DFT results

At the DFT-r2SCAN level, YSc$_2$N$_3$ (space group Cmcm, No. 63) shows a mean atomic volume of 12.5 Å³/atom.